Computed values

We ran GGA-PBEsol on PtCu2Al (space group P4/mmm) (on the lattice of NiCu2Al) and found that its calculated energy gap is 0.00 eV.
When KrH2 (space group P4_2/mnm, no. 136) is calculated with rVV10, the enthalpy of formation is 0.01 eV/atom.
We ran r²SCAN on Pb4SSe2Te (space group P4/mmm, no. 123) and found that its hole eff. mass (directional harmonic avg.) is 0.142 m₀.
When MgZn2WN4 (space group I-42m) is calculated with GGA-PBEsol, the static k value is 11.9.
We ran AM05 on Ga2Se2Te (space group I41md) (+1% uniaxial strain along [001], other dimensions held) and found that its E_strain is 0.228 meV atom⁻¹ and its longitudinal stress in uniaxial tension (+) or compression (−) is 0.379 GPa.
When Eu2FeH6 (space group Fm-3m, no. 225) (biaxially strained by -1% in the (001) plane) is calculated with GGA-PBEsol (remark: without LO-TO splitting), the ω_max(Γ) is 1602 1/cm.
We ran HISS on YSc3C2Se2 (space group P3m1) (remark: doubtful) and found that its calculated energy gap is 0.46 eV.
When In4GaAsSb4 (space group Imm2) (+2.4% biaxial strain in the (001) plane) is calculated with r²SCAN (remark: without LO-TO splitting), the ω_max(Γ) is 201 1/cm.
We ran rigid-ion Morse (force field) on BaMgO2 (space group P4/nmm) and found that its average volume per atom is 15.2 Å3/atom.
We ran PBEsol+D3(BJ) on CaInP (space group P3m1) and found that its average volume per atom is 23.9 Å3/atom.
We ran PET-OMAD-S (machine-learned potential) on In2Ga3As2Sb3 (space group R3m, no. 160) and found that its incompressibility is 48 GPa.
We ran PBEsol+DMFT on MnSiO3 (space group R-3, no. 148) (biaxially strained by -0.8% in the (0001) plane) and found that its largest lasting magnetic moment of any d shell in the paramagnetic regime is 4.841 μB and its highest instantaneous on-site magnetic moment of the d electrons is 4.856 μB.
When In2BAl2Sb5 (space group Imm2, no. 44) is calculated with r²SCAN, the lowest q = 0 optical phonon frequency ν_opt (minus sign if imaginary) is 42.60 1/cm.
When RbMgTlF4 (space group I4mm, no. 107) is calculated with rSCAN, the hole eff. mass (directional harmonic avg.) is 1.167 m₀.
When Ca3CuAl3Ge2 (space group P-62m) is calculated with GGA-PBEsol, the average volume per atom is 19.8 Å3/atom.
We ran r²SCAN on CuGePS (space group R3m, no. 160) and found that its lowest q = 0 optical phonon frequency ν_opt (minus sign if imaginary) is 76.46 1/cm.
We ran SevenNet-0 (machine-learned potential) on TiMo7 (space group P4/mmm, no. 123) and found that its average volume per atom is 15.9 Å3/atom.
We ran DFT-LDA on TiCr2Mn (space group F-43m) and found that its calculated energy gap is 0.00 eV.
When Ga6P3NSb2 (space group Cm) is calculated with GGA-PBEsol (remark: doubtful: the cell and its end members may not have kept one structure), the excess enthalpy over a mechanical mixture of Cm Ga3P2Sb and Cm Ga3N2Sb is 54.75 meV atom⁻¹.
When SnCuGe (space group F-43m, no. 216) is calculated with GGA-PBEsol (remark: without LO-TO splitting), the ω_max(Γ) is 154 1/cm.
When Ca3Li2Al (space group P4/mmm, no. 123) is calculated with rev-vdW-DF2, the calculated energy gap is 0.00 eV.
When Y2PBi (space group P4/nmm, no. 129) is calculated with HSE, the calculated energy gap is 0.00 eV.
When Hf4PtPd (space group P4/mmm, no. 123) (uniaxial strain ε = +2.4% along [001]) is calculated with r²SCAN (remark: without LO-TO splitting), the ω_max(Γ) is 174 1/cm.
When InAl3PSb3 (space group R3m, no. 160) (uniaxial strain ε = -1% along [11-20]) is calculated with r²SCAN (remark: without LO-TO splitting), the ω_max(Γ) is 423 1/cm.